Calculated properties

[Sr(HPO4)(H2O)7] in water, square antiprismatic, singlet, ligand bound by 1 phosphoryl O, protonated at phosphoryl O; ligand, in any protonation state: phosphate by B3LYP-D4/C-PCM with no outer waters => harmonic wavenumber of the highest-frequency mode 3849 1/cm
[Mn(C6H5N3)(H2O)5]²⁺ in aqueous solution, octahedral, sextet, ligand bound by 1 ring N, protonated at ring N; ligand, in any protonation state: benzotriazole by B3LYP-D4/C-PCM with no outer waters => harmonic wavenumber of the highest-frequency mode 3831 1/cm
aqueous [Cu(C2H8N2)(H2O)]⁺, distorted trigonal planar, singlet, ligand bound by 2 amine N; ligand, in any protonation state: ethylenediamine by B3LYP-D4/C-PCM with no outer waters => harmonic wavenumber of the highest-frequency mode 3823 1/cm
[Hf(HO2)2(O2)(OH)2]²⁻(aq), distorted pentagonal bipyramidal, singlet, ligand bound by 4 O and 1 OH, protonated at O and coordinated O; ligand, in any protonation state: peroxide by B3LYP-D4/C-PCM with no outer waters => harmonic wavenumber of the highest-frequency mode 3845 1/cm
[TiO(H2PO4)2(H2O)3] in water, distorted octahedral, singlet, ligand bound by 2 phosphoryl O, protonated at phosphoryl O ×4; ligand, in any protonation state: phosphate by B3LYP-D4/C-PCM with no outer waters => harmonic wavenumber of the highest-frequency mode 3822 1/cm
[Fe(C5H9NO2)(OH)(H2O)4]²⁺ in aqueous solution, octahedral, sextet, ligand bound by 1 carboxyl O, protonated at amine N; ligand, in any protonation state: L-prolinate by B3LYP-D4/C-PCM with no outer waters => harmonic wavenumber of the highest-frequency mode 3819 1/cm
[Pb(C6H5O7)(H2O)2]− in water, roughly square pyramidal, singlet, ligand bound by 1 alcohol OH and 2 carboxyl O, protonated at coordinated alcohol O; ligand, in any protonation state: citrate by B3LYP-D4/C-PCM with no outer waters => harmonic wavenumber of the highest-frequency mode 3830 1/cm
aqueous [Hf(HPO4)(OH)4(H2O)]²⁻, octahedral, singlet, ligand bound by 1 phosphoryl O, protonated at phosphoryl O; ligand, in any protonation state: phosphate by B3LYP-D4/C-PCM with no outer waters => harmonic wavenumber of the highest-frequency mode 3845 1/cm
[Fe(C2H6NO)(H2O)4]²⁺ in aqueous solution, octahedral, sextet, ligand bound by 1 alcohol O and 1 amine N; ligand, in any protonation state: ethanolamine by B3LYP-D4/C-PCM with no outer waters => harmonic wavenumber of the highest-frequency mode 3813 1/cm
aqueous [GeF2(OH)3]⁻, trigonal bipyramidal, singlet by B3LYP-D4/C-PCM with no outer waters => harmonic wavenumber of the highest-frequency mode 3790 1/cm
[Ru(C2H4N4)(H2O)5]3+ cation in aqueous media, octahedral, doublet, ligand bound by 1 ring N, protonated at ring N; ligand, in any protonation state: 3-amino-1,2,4-triazole by B3LYP-D4/C-PCM with no outer waters => harmonic wavenumber of the highest-frequency mode 3788 1/cm
[Cu(NO3)(H2O)5]+ in water, octahedral, doublet, ligand bound by 1 O; ligand, in any protonation state: nitrate by B3LYP-D4/C-PCM with no outer waters => harmonic wavenumber of the highest-frequency mode 3843 1/cm
aqueous [MoOF4(HF)], distorted octahedral, singlet by B3LYP-D4/C-PCM with no outer waters => harmonic wavenumber of the highest-frequency mode 3815 1/cm
[Zn(C2H4N4)(H2O)5]²⁺ in aqueous solution, octahedral, singlet, ligand bound by 1 ring N, protonated at ring N; ligand, in any protonation state: 3-amino-1,2,4-triazole by B3LYP-D4/C-PCM with no outer waters => harmonic wavenumber of the highest-frequency mode 3829 1/cm
[CoF2(H2O)4]+ in water, octahedral, singlet by B3LYP-D4/C-PCM with no outer waters => harmonic wavenumber of the highest-frequency mode 3772 1/cm
[Co(C2H3O2)2(H2O)4] in water, octahedral, quartet, ligand bound by 2 carboxyl O; ligand, in any protonation state: acetate by B3LYP-D4/C-PCM with no outer waters => harmonic wavenumber of the highest-frequency mode 3830 1/cm